Computed values

molybdenum nitride (MoN) in P63/mmc, #194 by GGA-PBE → density of states within about 0.2 eV of the Fermi level 0.382 states/eV per atom
aluminum niobium vanadium nitride (AlNb4VN6) in P3m1, #156 by MACE-MPA-0 (machine-learned potential) → energy of formation -0.96 eV/atom
Zn-Pb-Al compound ZnPbAl in P4mm, #99 by GGA-PBEsol (remark: doubtful) → density of states within about 0.2 eV of the Fermi level 0.438 states/eV per atom, mean Fermi velocity 9.989 10⁵ m/s
Sr-Pt-Cd compound Sr2Pt5Cd5 in Amm2, #38 by PET-OMAD-S (machine-learned potential) → energy of formation -0.47 eV/atom
Ga3NPAs in Cm, +0.5% biaxial strain in the (001) plane by GGA-PBEsol → density of states within about 0.4 eV of the Fermi level 0.033 states/eV per atom, energy relative to the unstrained cell 0.434 meV/atom, mean in-plane stress, positive in tension 0.856 GPa
ruthenium palladium germanide (RuPdGe2) in P21, #4 by DFT-LDA (remark: doubtful) → density of states within about 0.2 eV of the Fermi level 0.179 states/eV per atom
ZrPbO2Se in P4/mmm, #123, at a pressure of 5 GPa by GGA-PBEsol → lattice constant a 4.098 Å, lattice constant c 5.295 Å, density 7.646 g/cm³, mean distance to the nearest neighbour 2.338 Å, shortest distance from O to its first shell of neighbours 2.049 Å, longest distance from O to its first shell of neighbours 2.049 Å
Mg3B2VO8 in Pmc21 by PBE+U → net moment 0.07 μB/atom
scandium aluminum gallium nitride (ScAlGaN3) in P3m1, #156 by PET-OMAD-S (machine-learned potential) → energy of formation -1.17 eV/atom
ordered PtS1.5Se0.5 in P3m1, #156 by optB88-vdW → energy of formation -0.49 eV/atom
Au-Sn compound AuSn2 in Fm-3m, #225 by DFT-LDA → mean distance to the nearest neighbour 2.870 Å, lattice constant a 6.627 Å, mean distance from the Sn site to its 4 nearest neighbours 2.870 Å
calcium manganese iridium oxide (Ca3MnIrO6) in R-3c, #167 by PBE+U → net moment 0.36 μB/atom